DFT results

[DFT (r2SCAN)] praseodymium stannate pyrochlore: Sn s contribution to the conduction band minimum = 35.7 %
[DFT (r2SCAN)] ilmenite-type zinc metastannate: Sn s contribution to the conduction band minimum = 31.4 %